Simulation summary

When a Cl atom (bonded to Si) of intact adsorbed SiCl2 on hydroxyl-covered monoclinic HfO2(-111) with OH densities of 2.3 nm⁻² (terminal) and 2.3 nm⁻² (bridging) (adsorbed at a surface density of 0.76 × 10¹⁴ per cm²) is calculated with r2SCAN+rVV10 (remark: at best metastable, as a reacted form is lower), the bond length Cl-Si is 2.12 Å and the height above the adsorbate-free surface's top heavy atom is 3.1 Å.